Calculations on Rb2TeO3 (space group C2/m) with r²SCAN yield an E_form of -1.6 eV atom⁻¹. Calculations on La2CuInO6 (space group P21/c, #14) with r²SCAN yield an E_form of -2.5 eV atom⁻¹. Calculations on Pb2CrTaO6 (space group Fm-3m, #225) with r²SCAN yield a crystal density of 9.86 g/cm³ and an atomisation energy per atom of 5.64 eV atom⁻¹. Calculations on Pd2S3Cl (space group C2/m) with r²SCAN+rVV10 yield an E_form of -0.4 eV atom⁻¹. With r²SCAN with spin-orbit coupling, we obtain for KMgP (space group P4/nmm, #129) a r2SCAN+SOC band gap of 2.36 eV. With r²SCAN+rVV10, we obtain for LiMgAs (space group R-3m) a magnetic moment of 0.0 μB/atom. With PBEsol+U+V, we obtain for CoFeF6 (space group P21/c) (element: Co) an average Hubbard interaction ⟨U⟩ by the linear-response (LR) method of 6.68 eV, a linear-response inter-site V averaged over the ligands of 1.36 eV and a d-state share of the valence band edge calculated with PBEsol+U+V of 17 %. With r²SCAN, we obtain for Zr9Ni2P4 (space group P4/mbm, #127) a magnetic moment of 0.0 μB/atom. Calculations on NiInCl3 (space group Pnma, #62) with r²SCAN+U+rVV10 yield a magnetic moment of 0.0 μB/atom. With PBE, we obtain for Zr4OsIr2Cl2 (space group P-4m2, #115) a volume of 21 Å³/atom. As measured, AlPO4 (trigonal, P3121) has a density of 2.56 g/cm³ (single crystal, 298 K). Calculations on AlPO4 (space group C222, #21) with HSE06 yield a calculated lowest direct bandgap of 7.38 eV and a crystal density of 1.49 g/cm³. With r²SCAN+U, we obtain for Mn2OsVO6 (space group P1) a magnetic moment of 0.9 μB/atom.